Simulation summary

## Cu2InGaO4 (P-3m1)
GGA-PBEsol results
average volume per atom: 12.2 Å^3/atom

## tetragonal BaTiO3 (P4mm), uniaxial strain ε = -4.5% along [001]
B3LYP results
computed electronic band gap: 3.48 eV
experimental value: unstrained BaTiO3 (perovskite, P4mm): band gap 3.3 eV (approximate)

## wurtzite MgTe, initial space group Cmc21
PET-OMat-S+D3(BJ) (machine-learned potential) results
energy relative to wurtzite: 0.11 meV/atom

## Fe2CoCu (P2/m), (001) biaxial strain, ε = +1.2%
LAK results
net magnetic moment μ: 1.90 μB/atom

## LiCu4BiO4 (C2), (001) biaxial strain, ε = -1.5%
GGA-PBEsol results
hole conductivity effective mass (directional harmonic mean): 1.595 m₀
strain energy Es: 1.459 meV/atom
average in-plane normal stress (+ tensile, − compressive): -0.996 GPa

## MgZnSiO4 (I212121)
PBEsol+D3 results
CBM effective mass: 0.37 m₀

## Sr2TiMnO6 (P4/mmm), uniaxial strain ε = +1% along [100]
DFT-LDA results
remark: not the ground state; doubtful
electronic density of states near the Fermi level (within about 0.2 eV): 0.119 states/eV per atom
spin polarization P close to the Fermi level: 89.23 %

## Ge3SiC2 (P3m1)
GFN1-xTB (tight binding) results
bulk modulus K: 53 GPa

## Ga2Al3Sb4As (Imm2)
MS2 results
CBM effective mass: 0.12 m₀

## LaYAl2O6 (I-42m), at 16 GPa
WC results
average volume per atom: 9.8 Å^3/atom

## Ga5PAs2Sb2 (R3m), at 4.5 GPa
PET-OMAD-S (machine-learned potential) results
average volume per atom: 22.8 Å^3/atom

## AlBNP (P-6m2)
PBE+D3(BJ) results
remark: doubtful: the gap is so narrow that the bands may be crossed or inverted
computed Eg (direct): 0.461 eV

## TiSi3O8 (P3)
GGA-PBEsol results
remark: doubtful
⟨dNN⟩ (Ti site, 4-fold coordination): 1.802 Å

## K2TaNbO6 (Fm-3m)
GGA-PBEsol results
Poisson's ratio (Hill): 0.240
speed of sound (longitudinal, polycrystalline): 7.858 km s⁻¹
polycrystalline shear wave velocity: 4.596 km s⁻¹
ΘD (elastic): 650.5 K

## Hf2WMo3N6 (P3m1), (0001) biaxial strain, ε = -0.75%
optB88-vdW results
electronic density of states near the Fermi level (within about 0.4 eV): 0.355 states/eV per atom

## HfZr3N4 (P-3m1), ordered P-3m1 structure with 12% unlike-atom pairs
r2SCAN meta-GGA results
computed electronic band gap: 0.00 eV